r2SCAN+rVV10 predicts that Ag1 Al1 Cd1 Te3 in I-42d has a rigidity modulus of 16 GPa and a Young's modulus of 42 GPa.